{"formula": "BiZr5", "sg": "Cmmm", "xc": "r2SCAN", "total magnetic moment per atom [μB/atom]": 0.06}
{"formula": "GaMnB", "sg": "Cmcm", "xc": "r2SCAN", "total magnetic moment per atom [μB/atom]": 0.00}
{"formula": "CaNaAs3O9", "sg": "P-1", "xc": "r2SCAN+rVV10", "total magnetic moment per atom [μB/atom]": 0.00}
{"formula": "V3LiO3F7", "sg": "P1", "xc": "r2SCAN+U", "total magnetic moment per atom [μB/atom]": 0.07}
{"formula": "orthorhombic cobalt monophosphide", "xc": "r2SCAN", "total magnetic moment per atom [μB/atom]": 0.14}
{"formula": "BaIn6", "sg": "P4/nbm", "xc": "r2SCAN", "total magnetic moment per atom [μB/atom]": 0.00}
{"formula": "GaZnMn2", "sg": "I4/mmm", "xc": "r2SCAN", "total magnetic moment per atom [μB/atom]": 0.00}
{"formula": "CaTb3Mn4O12", "sg": "Pm", "xc": "r2SCAN", "remark": "4f moments left out", "total magnetic moment per atom [μB/atom]": 0.75}
{"formula": "LaHgGa", "sg": "P63mc", "xc": "r2SCAN", "total magnetic moment per atom [μB/atom]": 0.00}
{"formula": "In5Ir", "sg": "I4/mcm", "xc": "r2SCAN+rVV10", "total magnetic moment per atom [μB/atom]": 0.00}
{"formula": "Ca2Zn7Al", "sg": "P-4m2", "xc": "PBEsol", "total magnetic moment per atom [μB/atom]": 0.00}
{"formula": "Sc3VO6", "sg": "R-3", "xc": "r2SCAN+U", "remark": "the magnetic order is undecided", "total magnetic moment per atom [μB/atom]": 0.20}
{"formula": "YRhGe", "sg": "Pnma", "xc": "r2SCAN", "total magnetic moment per atom [μB/atom]": 0.00}
{"formula": "InZrPt2", "sg": "Fm-3m", "xc": "r2SCAN", "total magnetic moment per atom [μB/atom]": 0.00}
{"formula": "InZn2CuSe4", "sg": "I-42m", "xc": "r2SCAN+rVV10", "total magnetic moment per atom [μB/atom]": 0.00}
{"formula": "alpha-PbO2-type magnesium fluoride", "xc": "r2SCAN", "total magnetic moment per atom [μB/atom]": 0.00}
{"formula": "hexagonal yttrium manganite", "sg": "P63cm", "lab value": "YMnO3 (hexagonal, P63cm): saturation moment per atom = 0.04 μB (in a saturating field, average per Mn over oxygen-deficient strained film on Al2O3 with coexisting ferromagnetic and antiferromagnetic regions, SQUID magnetometry)", "xc": "PBEsol", "remark": "the magnetic order is undecided", "total magnetic moment per atom [μB/atom]": 0.00}
{"formula": "PtNi3Si4", "sg": "P21/m", "xc": "r2SCAN", "total magnetic moment per atom [μB/atom]": 0.00}
{"formula": "SrLiAsO4", "sg": "P61", "xc": "r2SCAN", "total magnetic moment per atom [μB/atom]": 0.00}
{"formula": "Sn4Fe3", "sg": "C2/m", "xc": "r2SCAN", "total magnetic moment per atom [μB/atom]": 0.00}
{"formula": "Ni2CaGeSb", "sg": "I4mm", "xc": "r2SCAN", "total magnetic moment per atom [μB/atom]": 0.00}
{"formula": "RuMgPrSrO6", "sg": "Pc", "xc": "r2SCAN+rVV10", "remark": "4f moments left out", "total magnetic moment per atom [μB/atom]": 0.00}
{"formula": "A15 PdV3", "xc": "r2SCAN", "total magnetic moment per atom [μB/atom]": 0.00}
{"formula": "Sb2S3O10", "sg": "C2/c", "xc": "HSE06", "total magnetic moment per atom [μB/atom]": 0.00}
{"formula": "CeFe4Sb12", "sg": "Im-3", "xc": "r2SCAN", "total magnetic moment per atom [μB/atom]": 0.00}
{"formula": "AlGaCo2", "sg": "P4/mmm", "xc": "r2SCAN", "total magnetic moment per atom [μB/atom]": 0.00}
{"formula": "Al2SeS2", "sg": "Cc", "xc": "r2SCAN+rVV10", "total magnetic moment per atom [μB/atom]": 0.00}
{"formula": "CaSb4Te7", "sg": "P-3m1", "xc": "r2SCAN+rVV10", "total magnetic moment per atom [μB/atom]": 0.00}
{"formula": "Cs2TeS4", "sg": "C2/m", "xc": "r2SCAN+rVV10", "total magnetic moment per atom [μB/atom]": 0.00}
{"formula": "Nb5H4", "sg": "Cccm", "xc": "r2SCAN", "total magnetic moment per atom [μB/atom]": 0.00}
{"formula": "TaSc4N5", "sg": "Immm", "xc": "r2SCAN", "total magnetic moment per atom [μB/atom]": 0.00}
{"formula": "GaFe3Li4O8", "sg": "R-3m", "xc": "r2SCAN+U", "total magnetic moment per atom [μB/atom]": 0.00}